Q: What does Boltzmann equation in r2SCAN+U, with Zr's mass set to 31 give for O$_4$VZr [P2/c] (temperature: 600, mass of: Zr, mass: 31.0)?
A: The mean width of the phonons, as a share of their frequency, at 600 K by the Boltzmann equation in r2SCAN+U, with one element's mass changed is 3.63 %, the share of the lattice thermal conductivity that is tunnelling between modes at 600 K by the Boltzmann equation in r2SCAN+U, with one element's mass changed is 19.42 %, the share of the heat-carrying phonons' scattering that is by four-phonon collisions at 600 K by the Boltzmann equation in r2SCAN+U, with one element's mass changed is 8.0 % and the free path beyond which half of the heat is carried at 600 K by the Boltzmann equation in r2SCAN+U, with one element's mass changed is 6.9 nm.